We ran HSE06 hybrid DFT on YMgFe2O6 (P1) and found that its largest magnitude of the magnetisation integrated over one Fe-centred atomic sphere is 3.94 μ_B.
When tetragonal CaMg$_6$NiO$_8$ (#123) is calculated with HSE06 hybrid DFT, the largest magnitude of the magnetisation integrated over one Ni-centred atomic sphere is 1.67 μ_B.
We ran HSE06 hybrid DFT on orthorhombic CuNiPt$_2$O$_6$ (#65) and found that its largest magnitude of the magnetisation integrated over one Cu-centred atomic sphere is 0.78 μ_B and its largest magnitude of the magnetisation integrated over one O-centred atomic sphere is 0.11 μ_B.
We ran HSE06 hybrid DFT on AgP2O6 (Cmcm) and found that its largest magnitude of the magnetisation integrated over one Ag-centred atomic sphere is 0.58 μ_B.
When MnV3O9 (C2/c) is calculated with HSE06 hybrid DFT, the largest magnitude of the magnetisation integrated over one Mn-centred atomic sphere is 3.29 μ_B.
We ran HSE06 hybrid DFT on CsK2CeI6 (R3) and found that its largest magnitude of the magnetisation integrated over one Ce-centred atomic sphere is 1.01 μ_B.
We ran HSE06 hybrid DFT on AgCu2Cl6 (P-1) and found that its largest magnitude of the magnetisation integrated over one Cu-centred atomic sphere is 0.66 μ_B, its largest magnitude of the magnetisation integrated over one Ag-centred atomic sphere is 0.40 μ_B and its largest magnitude of the magnetisation integrated over one Cl-centred atomic sphere is 0.19 μ_B.
We ran HSE06 hybrid DFT on Cu3MgFe4O12 (Im-3) and found that its largest magnitude of the magnetisation integrated over one Fe-centred atomic sphere is 3.87 μ_B.